r²SCAN run on Ho3N2Se (P63/mmc) finished: shear modulus G = 97 GPa, Young's modulus of elasticity = 236 GPa
r2SCAN+rVV10 run on La₃GaO (Pm3̄m), (110) surface plane finished: work function = 2.55 eV